DFT results

compound	space group	system	theory	density of states within about 0.4 eV of the Fermi level [states/eV per atom]
TaPd2Ni	I4/mmm	-	DFT-PBEsol	0.454
AgInSe2	R3m	-	AM05	0.188
YPt2Pb	P63/mmc	-	SCAN	0.459
Ir2GaGe	Pmc21	1 + 1 superlattice	DFT (LDA)	0.346